Simulation summary

- m-hafnium dioxide, magnesium-on-hafnium substitution complexed with a magnesium-on-hafnium substitution: DFT-r2SCAN (remark: Mg_Hf–Mg_Hf(-4) may not be converged) association energy for Mg_Hf⁻² + Mg_Hf⁻² ⇌ (Mg_Hf-Mg_Hf)⁻⁴ (positive means attraction) -0.69 eV
- BaCu2Sb2 [I4/mmm], (001) surface, ending in half a plane of Ba over Sb: DFT-r2SCAN isotropic part of the surface stress tensor (positive for tension) 0.7 N/m
- wurtzite AlN [P63mc], Li on Al's site next to Sc on Al's site: DFT-HSE06 net spin moment at charge 0 2 μB, net spin moment at charge -1 1 μB, net spin moment at charge -2 0 μB
- A15 Nb3Al [Pm-3n], (100) surface, ending in half a plane of Nb over Nb2Al: DFT-r2SCAN γ_avg 2.23 J m⁻², tensile surface stress averaged over both faces and all in-plane directions 2.4 N/m
- TiMgRh [I4/mmm], random solid solution: DFT-r2SCAN formation energy per atom -0.5 eV atom⁻¹
- Y₂Hf₂O₅Se₂ [I4/mmm], nitrogen-on-oxygen substitution, 8g site at (0, 0.5, 0.1): r²SCAN with HSE06 band edges (remark: further charges may be stable) number of unpaired electrons (q = 0) 1, number of unpaired electrons (q = -1) 0.00
- La₃CuGeSe₇ [P6₃], zirconium-on-lanthanum substitution, under the most favorable growth conditions for the defect: r²SCAN+rVV10 with HSE06 band edges formation energy E_f of the defect with charge +1 for a Fermi level at the top of the valence band -0.02 eV, formation energy E_f of the defect with charge 0 for a Fermi level at the top of the valence band 1.61 eV, formation energy E_f of the defect with charge -2 for a Fermi level at the top of the valence band 5.69 eV, formation energy E_f of the defect with charge -3 for a Fermi level at the top of the valence band 7.06 eV
- Mg₂Pt(100) surface [I4/mcm], top layer a half layer of Pt, then Mg: DFT-r2SCAN vertical relaxation of surface platinum (negative towards the centre of the slab) -0.18 Å
- cubic lead titanium oxide(310) surface [Pm-3m], top layer a half layer of O, then PbTiO: DFT-r2SCAN isotropic part of the surface stress tensor (positive for tension) 0.9 N/m
- La₂Cu(SeO₃)₄ [P2₁/c], neutral oxygen vacancy, in the oxygen-rich limit, 4e position at fractional coordinates 0.06, 0.11, 0.83: DFT-r2SCAN defect formation energy 2.3 eV
- tungsten digermanide(101) surface [I4/mmm], top layer Ge, then W: DFT-r2SCAN vertical relaxation of surface germanium (negative towards the centre of the slab) -0.03 Å
- ZnMoTeO6 [P21212], O vacancy, site 4c at 0.15 0.28 0.57, in the growth that favours it most: r²SCAN+rVV10 with HSE06 band edges formation energy E_f of the defect with charge +2 for a Fermi level at the top of the valence band -3.14 eV, formation energy E_f of the defect with charge +1 for a Fermi level at the top of the valence band -0.12 eV, formation energy E_f of the defect with charge -1 for a Fermi level at the top of the valence band 6.62 eV, formation energy E_f of the defect with charge -2 for a Fermi level at the top of the valence band 9.58 eV